DFT results

Formula & Symmetry & Theory & Result \\
\hline
SrLaAl4 & F-43m & DFT (r2SCAN) & V/N 23 Å^3/atom \\
LaMgFe$_{2}$O$_{6}$ & P1 & r²SCAN+U & avg. Bader charge (La) 2.15 e; avg. Bader charge (Mg) 1.77 e; avg. Bader charge (Fe) 1.92 e; avg. Bader charge (O) -1.29 e \\
ScRhIn$_{2}$ & Cmcm & DFT (r2SCAN) & interband part of Im ε(ω) at a photon energy of 0.5 eV 47; interband part of Im ε(ω) at a photon energy of 0.75 eV 22; interband part of Im ε(ω) at a photon energy of 1 eV 15; interband part of Im ε(ω) at a photon energy of 1.25 eV 18; interband part of Im ε(ω) at a photon energy of 1.5 eV 21; interband part of Im ε(ω) at a photon energy of 2 eV 23 \\
Rb$_{2}$AgCuBr$_{4}$Cl$_{2}$ & I4/mmm & r²SCAN+U+rVV10 & CIE L* 44; CIE 1976 a* coordinate 0.00; colour coordinate b* 22; C* value in CIELAB color space 22 \\